Relaxed structures from a DFT study of Al on Mg's site in Mg3CdTe4 (P-43m)

They can include metastable forms and reference structures, such as a clean host or a free molecule. Learned potentials proposed many of the starting structures, and made any amorphous part.

A periodic cell (AlCd6Mg17Te24, charge +1), relaxed in r2SCAN+rVV10:
48
Lattice="6.4584 -6.4584 6.4584 6.4584 -6.4584 -6.4584 6.4584 12.9167 0" pbc="T T T"
Te 7.998 -4.77 -4.754
Te 11.308 -1.667 -4.817
Te 8.074 1.637 -4.8
Te 11.272 4.802 -4.807
Mg 9.683 -0.032 -3.277
Mg 9.667 6.468 -3.282
Mg 9.675 -6.47 -3.187
Al 6.451 -3.242 -3.239
Mg 12.92 3.188 -3.234
Te 4.882 -4.76 -1.714
Te 8.001 -1.725 -1.713
Te 11.256 1.593 -1.658
Te 8.099 4.845 -1.653
Te 11.306 -4.866 -1.623
Te 14.556 -1.654 -1.644
Te 4.794 1.656 -1.625
Te 14.561 4.785 -1.625
Cd 6.488 -6.466 -0.019
Cd 12.974 -6.477 0.005
Mg 9.686 -3.283 -0.024
Mg 3.207 -3.189 -0.015
Mg 16.133 -3.245 0.002
Cd 6.405 -0.007 -0.019
Cd 12.914 -0.015 -0.024
Cd 19.286 0.009 0.006
Mg 9.682 3.218 -0.036
Mg 16.142 3.183 0.026
Mg 3.217 3.261 0.017
Cd 6.441 6.454 -0.021
Te 8.106 -4.848 1.632
Te 11.254 -1.651 1.587
Te 4.796 -1.627 1.636
Te 8.094 1.592 1.58
Te 14.503 1.647 1.64
Te 11.259 4.85 1.582
Te 8.101 8.09 1.593
Te 11.36 -8.167 1.713
Mg 6.456 -3.236 3.213
Mg 12.896 -3.199 3.225
Mg 9.692 -0.009 3.202
Mg 6.493 3.184 3.22
Mg 12.867 3.262 3.225
Mg 9.663 6.452 3.208
Mg 9.681 -6.465 3.272
Te 8.098 -1.652 4.804
Te 11.259 1.63 4.811
Te 14.507 4.856 4.841
Te 11.259 8.105 4.8

A periodic cell (AlCd6Mg17Te24, charge -1), relaxed in r2SCAN+rVV10:
48
Lattice="6.4584 -6.4584 6.4584 6.4584 -6.4584 -6.4584 6.4584 12.9167 0" pbc="T T T"
Te 8.073 -4.777 -4.761
Te 11.275 -1.579 -4.799
Te 8.101 1.678 -4.783
Te 11.357 4.81 -4.828
Al 5.363 -4.287 -4.292
Mg 9.798 6.588 -3.295
Mg 9.655 -6.451 -3.172
Mg 12.9 -3.214 -3.233
Mg 12.94 3.226 -3.192
Mg 6.449 3.265 -3.195
Mg 9.588 -0.05 -3.139
Te 7.954 -1.753 -1.764
Te 1.713 -1.684 -1.678
Te 8.146 4.894 -1.684
Te 11.257 -4.775 -1.619
Te 14.548 -1.623 -1.62
Te 11.243 1.642 -1.647
Te 4.843 1.68 -1.557
Te 14.614 4.753 -1.563
Te 4.938 -4.808 -1.544
Mg 9.593 -3.125 -0.063
Cd 6.57 -0.065 -0.069
Cd 12.934 -6.378 -0.007
Mg 3.302 -3.224 0.032
Mg 16.151 -3.202 0.042
Cd 0.126 -0.034 -0.032
Cd 12.842 -0.014 -0.012
Mg 3.208 3.276 0.038
Mg 9.672 3.26 -0.009
Cd 6.496 6.454 0.004
Mg 9.791 -9.764 0.135
Cd 6.541 -6.488 0.061
Te 11.238 -1.64 1.649
Te 14.444 1.618 1.631
Te 8.087 1.656 1.63
Te 8.114 8.11 1.646
Te 11.364 -8.005 1.671
Te 8.147 -4.801 1.667
Te 4.83 -1.559 1.657
Te 11.277 4.827 1.651
Mg 6.457 -3.205 3.205
Mg 9.685 0.036 3.234
Mg 12.889 3.225 3.248
Mg 9.701 6.477 3.245
Mg 9.757 -6.415 3.26
Te 4.887 -4.843 4.809
Te 8.086 -1.601 4.826
Te 11.273 1.644 4.866

A periodic cell (AlCd6Mg17Te24, atomic moments summing to 0.5 μB), relaxed in r2SCAN+rVV10:
48
Lattice="6.4584 -6.4584 6.4584 6.4584 -6.4584 -6.4584 6.4584 12.9167 0" pbc="T T T"
Te 8.058 -4.873 -4.885
Te 11.258 -1.643 -4.827
Te 8.072 1.619 -4.834
Te 11.272 4.816 -4.835
Mg 9.669 -6.466 -3.251
Al 6.505 -3.242 -3.219
Mg 12.895 -3.222 -3.216
Mg 9.681 0.006 -3.23
Mg 12.906 3.224 -3.239
Mg 9.671 6.447 -3.242
Te 11.277 8.093 -1.655
Te 11.252 -4.833 -1.639
Te 8.077 -1.582 -1.591
Te 14.548 -1.64 -1.638
Te 4.809 1.626 -1.645
Te 11.278 1.634 -1.635
Te 8.08 4.811 -1.642
Te 14.55 4.815 -1.645
Cd 12.898 -6.471 -0.013
Mg 9.674 -3.225 0
Mg 16.132 -3.243 0.001
Cd 6.443 0.048 0.042
Cd 12.907 -0.015 -0.013
Mg 3.213 3.219 -0.014
Mg 9.678 3.227 -0.008
Mg 16.14 3.21 -0.009
Cd 6.449 6.445 -0.006
Cd 12.922 6.451 -0.019
Mg 9.675 9.683 -0.009
Te 11.296 -8.132 1.643
Te 8.086 -4.833 1.625
Te 4.814 -1.639 1.625
Te 11.274 -1.638 1.63
Te 14.541 1.617 1.617
Te 11.274 4.831 1.614
Te 8.08 8.086 1.623
Te 8.093 1.661 1.662
Mg 9.685 -6.472 3.215
Mg 6.445 -3.24 3.218
Mg 12.904 -3.24 3.221
Mg 9.677 -0.009 3.226
Mg 12.887 3.201 3.195
Mg 9.676 6.455 3.217
Te 8.075 -1.64 4.814
Te 11.271 1.623 4.824
Te 14.552 4.776 4.77
Te 11.276 8.077 4.813
Cd 12.909 6.391 6.393

A periodic cell (AlCd12Mg35Te48, charge +1), relaxed in r2SCAN+rVV10:
96
Lattice="6.4584 12.9167 6.4584 6.4584 6.4584 -12.9167 -6.4584 12.9167 -6.4584" pbc="T T T"
Te 1.539 21.074 -17.662
Mg 3.223 19.371 -16.104
Te 4.794 27.438 -14.551
Te 4.826 14.533 -14.534
Te 1.629 17.72 -14.549
Mg 3.234 16.138 -12.899
Cd 0.042 19.366 -12.903
Mg 3.226 22.562 -12.915
Te 1.65 14.526 -11.266
Te 8.093 14.563 -11.265
Te 4.818 17.748 -11.28
Te -1.63 17.753 -11.3
Te 1.628 21.015 -11.266
Te 8.094 21.019 -11.277
Te 4.807 24.185 -11.302
Te 8.097 27.457 -11.276
Te 4.916 11.216 -11.207
Al 6.457 9.687 -9.683
Mg -0.006 16.138 -9.683
Mg 6.459 16.171 -9.682
Mg 3.228 19.372 -9.672
Mg -0.004 22.602 -9.658
Mg 6.46 22.609 -9.681
Mg 3.227 25.814 -9.684
Mg 6.455 29.035 -9.686
Mg 3.231 12.912 -9.645
Te 4.91 8.164 -8.163
Te 7.998 11.207 -8.155
Te 1.619 11.281 -8.092
Te -1.664 14.555 -8.073
Te 4.824 14.565 -8.098
Te 1.624 17.736 -8.09
Te 8.097 17.75 -8.084
Te 4.819 21.02 -8.092
Te 1.633 24.197 -8.082
Te 8.111 24.193 -8.064
Te 4.818 27.456 -8.093
Mg 3.229 9.724 -6.459
Mg 9.677 16.137 -6.464
Cd 0.004 19.382 -6.452
Cd 6.448 19.38 -6.462
Cd 12.861 19.365 -6.467
Mg 3.229 29.058 -6.463
Mg -3.235 9.684 -6.45
Cd -0.006 12.927 -6.448
Cd 6.41 12.93 -6.444
Mg -3.236 16.176 -6.447
Mg 3.228 16.157 -6.449
Mg 3.22 22.599 -6.448
Mg 9.689 22.571 -6.447
Cd 6.451 25.828 -6.45
Te 1.651 8.098 -4.845
Te -1.657 11.299 -4.814
Te 4.826 11.273 -4.811
Te 1.644 14.547 -4.824
Te 8.096 14.524 -4.838
Te -1.63 17.731 -4.817
Te 4.833 17.741 -4.819
Te 11.279 17.722 -4.817
Te 1.627 21.012 -4.805
Te 8.084 21.017 -4.815
Te 4.813 24.2 -4.817
Mg 9.688 19.377 -3.265
Mg 3.232 6.461 -3.232
Mg -0.002 9.684 -3.232
Mg 3.229 12.918 -3.217
Mg 0.017 16.141 -3.227
Mg 6.474 16.146 -3.235
Mg 3.227 19.369 -3.229
Mg -0.015 22.598 -3.211
Mg 6.436 22.604 -3.226
Mg 3.217 25.829 -3.225
Te 1.632 4.816 -1.642
Te 4.811 8.087 -1.625
Te 1.631 11.276 -1.635
Te -1.631 14.551 -1.638
Te 4.834 14.557 -1.642
Te 1.637 17.736 -1.634
Te 8.117 17.76 -1.641
Te 4.811 21.012 -1.632
Te 1.619 24.212 -1.606
Cd 0.049 6.476 -0.007
Mg 3.233 9.697 0.006
Cd 0.01 12.917 0.009
Cd 6.454 12.918 0.003
Mg 3.233 16.141 -0.005
Cd 0.003 19.368 0
Cd 6.454 19.378 -0.008
Te 4.827 11.282 1.644
Te 8.098 14.553 1.633
Te 4.824 17.743 1.626
Mg 3.223 6.445 3.199
Mg 3.223 12.915 3.223
Mg 6.456 16.146 3.207
Mg 3.231 19.362 3.232
Te 4.82 14.563 4.815

A periodic cell (AlCd12Mg35Te48, charge -1), relaxed in r2SCAN+rVV10:
96
Lattice="6.4584 12.9167 6.4584 6.4584 6.4584 -12.9167 -6.4584 12.9167 -6.4584" pbc="T T T"
Te 1.625 21.033 -17.713
Mg 3.223 19.384 -16.131
Te 1.659 17.707 -14.539
Te 4.812 21.022 -14.538
Mg 3.153 22.7 -12.995
Cd 0.063 12.874 -12.939
Mg 3.263 16.119 -12.911
Cd 0.046 19.362 -12.889
Cd 6.451 25.82 -12.92
Mg 3.339 9.586 -12.8
Te 1.653 14.538 -11.273
Te -1.611 17.713 -11.28
Te 4.842 17.738 -11.283
Te 1.677 21.026 -11.279
Te 4.839 24.172 -11.284
Te 4.901 11.338 -11.246
Al 5.367 8.609 -10.762
Mg 3.343 6.562 -9.78
Mg -3.207 12.917 -9.708
Mg 3.268 12.916 -9.671
Mg 0.011 16.123 -9.68
Mg 6.471 16.131 -9.687
Mg 3.231 19.37 -9.698
Mg 0.008 22.603 -9.705
Mg 6.49 22.609 -9.681
Mg 3.255 25.827 -9.707
Mg 6.488 29.031 -9.696
Mg 9.604 12.835 -9.6
Te 7.959 11.123 -8.251
Te 1.653 11.265 -8.099
Te -1.639 14.546 -8.076
Te 4.85 14.551 -8.068
Te 1.642 17.73 -8.091
Te 8.115 17.734 -8.093
Te 4.825 21.004 -8.118
Te 8.171 24.118 -8.054
Te 1.653 24.193 -8.1
Te 4.867 27.433 -8.095
Te 4.898 8.12 -8.034
Cd 6.585 12.829 -6.551
Cd 0.067 6.432 -6.495
Mg 3.277 9.694 -6.452
Cd -6.366 12.873 -6.496
Cd 0.016 12.904 -6.461
Mg 3.236 16.121 -6.461
Mg 9.721 16.126 -6.457
Cd 6.426 19.345 -6.482
Mg 3.244 22.59 -6.463
Mg 3.262 29.072 -6.506
Mg -3.21 9.652 -6.443
Mg -3.237 16.153 -6.438
Cd -0.01 19.352 -6.45
Te 11.348 17.694 -4.856
Te 1.656 8.095 -4.831
Te -1.636 11.287 -4.823
Te 4.854 11.312 -4.826
Te 1.63 14.548 -4.814
Te 8.112 14.537 -4.837
Te 4.824 17.703 -4.821
Te -1.644 17.751 -4.811
Te 1.653 20.984 -4.833
Te 7.996 20.993 -4.826
Te 4.838 24.202 -4.84
Mg 3.256 6.452 -3.246
Mg 0.019 9.691 -3.243
Mg 3.259 12.92 -3.237
Mg -0.016 16.143 -3.228
Mg 6.517 16.151 -3.239
Mg 3.247 19.355 -3.232
Mg 0.003 22.566 -3.242
Mg 6.441 22.603 -3.219
Te 1.654 4.823 -1.653
Te -1.612 8.087 -1.662
Te 8.176 17.772 -1.704
Te -1.633 20.984 -1.657
Te 1.69 24.139 -1.681
Te 4.838 8.089 -1.641
Te 1.649 11.291 -1.64
Te 4.857 14.563 -1.646
Te 1.645 17.725 -1.637
Te 4.835 20.984 -1.622
Cd 0.042 6.48 -0.005
Mg 3.244 9.686 -0.005
Cd -0.001 12.936 -0.013
Cd 6.479 12.918 -0.007
Mg 3.255 16.138 -0.006
Te 1.681 8.102 1.644
Te 4.851 11.273 1.621
Te 1.656 14.548 1.63
Te 8.131 14.562 1.605
Te 4.871 17.733 1.604
Te 1.662 20.957 1.644
Mg 3.255 12.909 3.219
Mg 6.483 16.131 3.21
Mg 3.256 19.316 3.244
Te 4.882 14.514 4.782

A periodic cell (AlCd12Mg35Te48, atomic moments summing to 0.5 μB), relaxed in r2SCAN+rVV10:
96
Lattice="6.4584 12.9167 6.4584 6.4584 6.4584 -12.9167 -6.4584 12.9167 -6.4584" pbc="T T T"
Te 4.817 14.551 -14.552
Te 1.63 17.741 -14.554
Te 4.799 21.017 -14.562
Mg 3.23 9.682 -12.914
Cd 0.003 12.916 -12.916
Mg 3.225 16.145 -12.918
Cd -0.002 19.374 -12.914
Cd 6.444 19.382 -12.923
Mg 3.227 22.616 -12.908
Cd 6.455 25.837 -12.916
Te 4.847 11.261 -11.263
Te 1.643 14.546 -11.282
Te 8.089 14.552 -11.277
Te -1.636 17.739 -11.28
Te 4.816 17.742 -11.283
Te 1.629 21.015 -11.281
Te 8.084 21.013 -11.285
Te 4.827 24.201 -11.272
Al 6.507 9.674 -9.671
Mg 3.23 12.909 -9.688
Mg 0.002 16.141 -9.694
Mg 6.451 16.148 -9.689
Mg 3.221 19.375 -9.686
Mg 9.675 19.37 -9.697
Mg 6.457 22.603 -9.682
Mg 3.227 25.835 -9.681
Mg 6.456 29.059 -9.688
Te 4.816 8.101 -8.096
Te 1.634 11.277 -8.098
Te 8.088 11.335 -8.057
Te -1.632 14.546 -8.107
Te 4.81 14.559 -8.097
Te 1.624 17.741 -8.094
Te 8.086 17.739 -8.093
Te 4.817 21.009 -8.094
Te 1.63 24.199 -8.092
Te 8.096 24.196 -8.092
Te 4.823 27.469 -8.09
Mg 3.228 3.23 -6.457
Cd -0.003 6.463 -6.458
Mg 3.218 9.688 -6.452
Cd 0 12.917 -6.465
Mg -3.226 16.137 -6.477
Mg 9.677 16.144 -6.457
Mg 3.218 16.151 -6.458
Cd -0.012 19.372 -6.458
Cd 6.454 19.377 -6.457
Mg 3.225 22.603 -6.457
Cd 6.434 12.96 -6.42
Te -4.827 14.521 -4.871
Te 1.631 8.091 -4.82
Te -1.628 11.275 -4.831
Te 4.814 11.283 -4.819
Te 1.628 14.554 -4.824
Te 8.093 14.574 -4.795
Te -1.654 17.734 -4.823
Te 4.817 17.743 -4.824
Te 11.276 17.736 -4.823
Te 1.632 21.001 -4.83
Te 8.093 21.011 -4.821
Te 4.824 24.197 -4.828
Mg 3.225 6.455 -3.232
Mg -0.003 9.684 -3.229
Mg 6.451 9.689 -3.225
Mg -3.233 12.906 -3.245
Mg 3.217 12.918 -3.225
Mg -0.011 16.146 -3.232
Mg 6.447 16.158 -3.216
Mg 3.223 19.374 -3.229
Mg 9.678 19.368 -3.228
Mg -0.004 22.596 -3.245
Mg 6.454 22.603 -3.23
Mg 3.228 25.828 -3.235
Te 1.641 24.173 -1.66
Te 1.63 4.818 -1.64
Te 4.812 8.093 -1.637
Te 1.625 11.282 -1.632
Te 4.815 14.551 -1.636
Te 1.627 17.739 -1.637
Te 8.087 17.741 -1.626
Te -1.633 21.023 -1.634
Te 4.819 21.01 -1.639
Cd 0.003 6.459 -0.004
Mg 3.221 9.687 -0.001
Cd 6.455 12.92 -0.001
Mg 3.223 16.146 -0.002
Mg 3.228 22.6 -0.001
Te 4.818 11.281 1.629
Te 8.094 14.551 1.634
Te 4.819 17.74 1.63
Te 1.637 21.009 1.638
Mg 3.235 6.473 3.234
Mg 6.453 16.143 3.222
Mg 3.229 19.372 3.229
Te 4.811 14.549 4.811
Cd 6.441 12.88 6.417

A periodic cell (AlCd6Mg17Te24, charge +1), relaxed in HSE06:
48
Lattice="6.4584 -6.4584 6.4584 6.4584 -6.4584 -6.4584 6.4584 12.9167 0" pbc="T T T"
Te 11.301 -1.658 -4.82
Te 8.076 1.632 -4.805
Te 11.276 4.807 -4.808
Te 7.989 -4.765 -4.746
Mg 9.681 -0.03 -3.273
Mg 9.672 6.47 -3.275
Mg 9.672 -6.471 -3.191
Al 6.447 -3.239 -3.232
Mg 12.92 3.19 -3.235
Te 4.901 -4.75 -1.713
Te 7.993 -1.727 -1.713
Te 11.261 1.593 -1.657
Te 8.096 4.846 -1.656
Te 11.299 -4.869 -1.624
Te 14.555 -1.649 -1.647
Te 4.796 1.65 -1.622
Te 14.558 4.793 -1.621
Cd 6.485 -6.472 -0.016
Cd 12.972 -6.474 0.002
Mg 9.684 -3.283 -0.021
Mg 3.211 -3.193 -0.019
Mg 16.135 -3.241 0
Cd 6.408 -0.003 -0.015
Cd 12.914 -0.017 -0.025
Cd 19.295 0 0.001
Mg 9.681 3.221 -0.039
Mg 16.141 3.182 0.02
Mg 3.213 3.261 0.018
Cd 6.443 6.456 -0.023
Te 8.099 -4.853 1.629
Te 4.798 -1.625 1.63
Te 11.253 -1.647 1.589
Te 8.094 1.596 1.583
Te 14.51 1.643 1.638
Te 11.263 4.846 1.586
Te 8.099 8.089 1.591
Te 11.362 -8.17 1.713
Mg 6.451 -3.237 3.212
Mg 12.893 -3.203 3.223
Mg 9.69 -0.008 3.205
Mg 6.486 3.187 3.219
Mg 12.872 3.257 3.223
Mg 9.667 6.452 3.207
Mg 9.682 -6.465 3.269
Te 8.09 -1.651 4.807
Te 11.263 1.631 4.813
Te 14.514 4.852 4.837
Te 11.266 8.097 4.807

A periodic cell (AlCd6Mg17Te24, net moment 1 μB), relaxed in HSE06:
48
Lattice="6.4584 -6.4584 6.4584 6.4584 -6.4584 -6.4584 6.4584 12.9167 0" pbc="T T T"
Te 8.058 -4.873 -4.885
Te 11.258 -1.643 -4.827
Te 8.072 1.619 -4.834
Te 11.272 4.816 -4.835
Mg 9.669 -6.466 -3.251
Al 6.505 -3.242 -3.219
Mg 12.895 -3.222 -3.216
Mg 9.681 0.006 -3.23
Mg 12.906 3.224 -3.239
Mg 9.671 6.447 -3.242
Te 11.277 8.093 -1.655
Te 11.252 -4.833 -1.639
Te 8.077 -1.582 -1.591
Te 14.548 -1.64 -1.638
Te 4.809 1.626 -1.645
Te 11.278 1.634 -1.635
Te 8.08 4.811 -1.642
Te 14.55 4.815 -1.645
Cd 12.898 -6.471 -0.013
Mg 9.674 -3.225 0
Mg 16.132 -3.243 0.001
Cd 6.443 0.048 0.042
Cd 12.907 -0.015 -0.013
Mg 3.213 3.219 -0.014
Mg 9.678 3.227 -0.008
Mg 16.14 3.21 -0.009
Cd 6.449 6.445 -0.006
Cd 12.922 6.451 -0.019
Mg 9.675 9.683 -0.009
Te 11.296 -8.132 1.643
Te 8.086 -4.833 1.625
Te 4.814 -1.639 1.625
Te 11.274 -1.638 1.63
Te 14.541 1.617 1.617
Te 11.274 4.831 1.614
Te 8.08 8.086 1.623
Te 8.093 1.661 1.662
Mg 9.685 -6.472 3.215
Mg 6.445 -3.24 3.218
Mg 12.904 -3.24 3.221
Mg 9.677 -0.009 3.226
Mg 12.887 3.201 3.195
Mg 9.676 6.455 3.217
Te 8.075 -1.64 4.814
Te 11.271 1.623 4.824
Te 14.552 4.776 4.77
Te 11.276 8.077 4.813
Cd 12.909 6.391 6.393

A periodic cell (AlCd6Mg17Te24, charge -1), relaxed in HSE06:
48
Lattice="6.4584 -6.4584 6.4584 6.4584 -6.4584 -6.4584 6.4584 12.9167 0" pbc="T T T"
Te 8.073 -4.777 -4.761
Te 11.275 -1.579 -4.799
Te 8.101 1.678 -4.783
Te 11.357 4.81 -4.828
Al 5.363 -4.287 -4.292
Mg 9.798 6.588 -3.295
Mg 9.655 -6.451 -3.172
Mg 12.9 -3.214 -3.233
Mg 12.94 3.226 -3.192
Mg 6.449 3.265 -3.195
Mg 9.588 -0.05 -3.139
Te 7.954 -1.753 -1.764
Te 1.713 -1.684 -1.678
Te 8.146 4.894 -1.684
Te 11.257 -4.775 -1.619
Te 14.548 -1.623 -1.62
Te 11.243 1.642 -1.647
Te 4.843 1.68 -1.557
Te 14.614 4.753 -1.563
Te 4.938 -4.808 -1.544
Mg 9.593 -3.125 -0.063
Cd 6.57 -0.065 -0.069
Cd 12.934 -6.378 -0.007
Mg 3.302 -3.224 0.032
Mg 16.151 -3.202 0.042
Cd 0.126 -0.034 -0.032
Cd 12.842 -0.014 -0.012
Mg 3.208 3.276 0.038
Mg 9.672 3.26 -0.009
Cd 6.496 6.454 0.004
Mg 9.791 -9.764 0.135
Cd 6.541 -6.488 0.061
Te 11.238 -1.64 1.649
Te 14.444 1.618 1.631
Te 8.087 1.656 1.63
Te 8.114 8.11 1.646
Te 11.364 -8.005 1.671
Te 8.147 -4.801 1.667
Te 4.83 -1.559 1.657
Te 11.277 4.827 1.651
Mg 6.457 -3.205 3.205
Mg 9.685 0.036 3.234
Mg 12.889 3.225 3.248
Mg 9.701 6.477 3.245
Mg 9.757 -6.415 3.26
Te 4.887 -4.843 4.809
Te 8.086 -1.601 4.826
Te 11.273 1.644 4.866

A periodic cell (AlCd6Mg17Te24, net moment 1 μB), relaxed in HSE06:
48
Lattice="6.4584 -6.4584 6.4584 6.4584 -6.4584 -6.4584 6.4584 12.9167 0" pbc="T T T"
Te 8.081 -4.839 -4.846
Te 11.277 -1.644 -4.834
Te 8.089 1.615 -4.831
Te 11.264 4.825 -4.833
Mg 9.687 -6.467 -3.244
Al 6.446 -3.237 -3.227
Mg 9.695 -0.007 -3.235
Mg 12.901 3.23 -3.243
Mg 9.658 6.447 -3.235
Te 11.28 -4.832 -1.65
Te 4.814 1.615 -1.652
Te 14.539 4.825 -1.655
Te 8.102 -1.632 -1.627
Te 14.549 -1.64 -1.643
Te 11.282 1.634 -1.639
Te 8.077 4.803 -1.64
Te 11.252 8.071 -1.627
Cd 12.918 -6.465 -0.021
Mg 9.694 -3.244 -0.003
Mg 16.135 -3.24 -0.005
Cd 6.446 -0.004 -0.008
Cd 12.911 -0.01 -0.015
Mg 3.231 3.216 -0.011
Mg 9.679 3.219 -0.007
Mg 16.124 3.225 -0.013
Cd 6.45 6.448 -0.014
Cd 12.91 6.442 -0.009
Mg 9.662 9.684 -0.003
Te 11.27 -8.092 1.61
Te 8.078 -4.829 1.619
Te 4.819 -1.647 1.621
Te 11.284 -1.644 1.627
Te 8.085 1.622 1.627
Te 14.536 1.628 1.624
Te 11.271 4.818 1.627
Te 8.072 8.085 1.628
Mg 9.666 -6.467 3.215
Mg 6.45 -3.238 3.22
Mg 12.91 -3.248 3.219
Mg 9.681 -0.014 3.215
Mg 6.459 3.224 3.219
Mg 12.897 3.218 3.22
Mg 9.678 6.457 3.216
Te 8.089 -1.65 4.815
Te 11.268 1.621 4.818
Te 14.534 4.814 4.81
Te 11.27 8.092 4.817
Cd 12.896 6.446 6.44

A periodic cell (AlCd6Mg17Te24, charge +1), relaxed in DD-RSH-CAM:
48
Lattice="6.4584 -6.4584 6.4584 6.4584 -6.4584 -6.4584 6.4584 12.9167 0" pbc="T T T"
Te 11.296 -1.663 -4.816
Te 8.079 1.636 -4.803
Te 11.272 4.804 -4.804
Te 7.992 -4.761 -4.742
Mg 9.681 -0.029 -3.273
Mg 9.672 6.469 -3.274
Mg 9.673 -6.471 -3.191
Al 6.447 -3.239 -3.231
Mg 12.92 3.19 -3.235
Te 4.898 -4.744 -1.718
Te 7.996 -1.732 -1.716
Te 14.558 -1.654 -1.65
Te 11.257 1.597 -1.661
Te 8.099 4.841 -1.659
Te 11.295 -4.863 -1.629
Te 4.793 1.655 -1.625
Te 14.562 4.789 -1.625
Cd 6.483 -6.472 -0.016
Cd 12.971 -6.474 0.001
Mg 9.684 -3.283 -0.02
Mg 3.211 -3.193 -0.018
Mg 16.135 -3.241 0
Cd 6.41 -0.002 -0.015
Cd 12.914 -0.017 -0.025
Cd 19.296 -0.002 0
Mg 9.681 3.221 -0.038
Mg 16.141 3.182 0.019
Mg 3.213 3.26 0.018
Cd 6.443 6.456 -0.023
Te 8.102 -4.85 1.632
Te 11.25 -1.651 1.592
Te 4.794 -1.629 1.633
Te 8.098 1.601 1.587
Te 14.515 1.647 1.642
Te 11.259 4.841 1.591
Te 8.103 8.094 1.595
Te 11.359 -8.175 1.718
Mg 6.451 -3.237 3.213
Mg 12.893 -3.203 3.222
Mg 9.689 -0.008 3.205
Mg 6.486 3.187 3.219
Mg 12.872 3.256 3.223
Mg 9.666 6.452 3.207
Mg 9.683 -6.464 3.269
Te 8.094 -1.654 4.803
Te 11.258 1.634 4.809
Te 14.52 4.847 4.832
Te 11.262 8.1 4.803

A periodic cell (AlCd6Mg17Te24, net moment 1 μB), relaxed in DD-RSH-CAM:
48
Lattice="6.4584 -6.4584 6.4584 6.4584 -6.4584 -6.4584 6.4584 12.9167 0" pbc="T T T"
Te 8.061 -4.868 -4.879
Te 11.251 -1.647 -4.823
Te 8.079 1.622 -4.829
Te 11.268 4.811 -4.829
Mg 9.669 -6.466 -3.253
Al 6.503 -3.243 -3.219
Mg 12.894 -3.222 -3.217
Mg 9.681 0.007 -3.227
Mg 12.907 3.225 -3.239
Mg 9.671 6.448 -3.243
Te 4.804 1.629 -1.651
Te 11.272 8.095 -1.658
Te 11.247 -4.83 -1.645
Te 8.08 -1.589 -1.596
Te 14.553 -1.642 -1.644
Te 11.275 1.64 -1.64
Te 8.085 4.808 -1.648
Te 14.555 4.813 -1.649
Cd 12.898 -6.471 -0.014
Mg 9.674 -3.226 0.001
Mg 16.132 -3.242 0.001
Cd 6.443 0.049 0.04
Cd 12.907 -0.015 -0.014
Mg 3.212 3.218 -0.014
Mg 9.679 3.228 -0.007
Mg 16.14 3.21 -0.009
Cd 6.449 6.444 -0.007
Cd 12.922 6.451 -0.018
Mg 9.675 9.683 -0.009
Te 11.294 -8.136 1.646
Te 8.089 -4.829 1.632
Te 4.811 -1.644 1.627
Te 11.268 -1.641 1.635
Te 14.544 1.622 1.62
Te 11.271 4.827 1.62
Te 8.083 8.09 1.626
Te 8.099 1.664 1.666
Mg 9.685 -6.473 3.214
Mg 6.443 -3.242 3.219
Mg 12.903 -3.24 3.22
Mg 9.677 -0.009 3.229
Mg 12.889 3.202 3.195
Mg 9.676 6.456 3.216
Te 8.077 -1.647 4.81
Te 11.268 1.629 4.82
Te 14.557 4.774 4.766
Te 11.271 8.079 4.81
Cd 12.909 6.391 6.393

A periodic cell (AlCd6Mg17Te24, charge -1), relaxed in DD-RSH-CAM:
48
Lattice="6.4584 -6.4584 6.4584 6.4584 -6.4584 -6.4584 6.4584 12.9167 0" pbc="T T T"
Te 8.075 -4.786 -4.767
Te 11.275 -1.585 -4.801
Te 8.102 1.678 -4.782
Te 11.354 4.81 -4.824
Al 5.37 -4.282 -4.282
Mg 9.797 6.583 -3.298
Mg 9.659 -6.451 -3.173
Mg 12.9 -3.211 -3.234
Mg 12.94 3.228 -3.191
Mg 6.452 3.267 -3.196
Mg 9.599 -0.046 -3.142
Te 7.976 -1.745 -1.756
Te 1.711 -1.683 -1.676
Te 8.147 4.888 -1.685
Te 11.259 -4.772 -1.624
Te 14.551 -1.627 -1.625
Te 11.246 1.648 -1.646
Te 4.841 1.686 -1.564
Te 14.619 4.75 -1.57
Te 4.92 -4.81 -1.546
Mg 9.602 -3.128 -0.058
Cd 6.567 -0.058 -0.066
Cd 12.933 -6.385 -0.006
Mg 3.295 -3.222 0.033
Mg 16.152 -3.201 0.043
Cd 0.109 -0.035 -0.034
Cd 12.848 -0.012 -0.01
Mg 3.209 3.272 0.041
Mg 9.673 3.263 -0.013
Cd 6.494 6.455 -0.001
Mg 9.791 -9.769 0.134
Cd 6.543 -6.492 0.054
Te 14.454 1.625 1.641
Te 8.093 1.667 1.636
Te 8.112 8.112 1.65
Te 11.348 -8.011 1.674
Te 8.145 -4.798 1.665
Te 4.828 -1.566 1.659
Te 11.243 -1.641 1.653
Te 11.274 4.822 1.651
Mg 6.455 -3.208 3.207
Mg 9.684 0.034 3.232
Mg 12.888 3.226 3.249
Mg 9.7 6.475 3.241
Mg 9.751 -6.412 3.263
Te 4.877 -4.839 4.808
Te 8.09 -1.608 4.825
Te 11.266 1.647 4.861
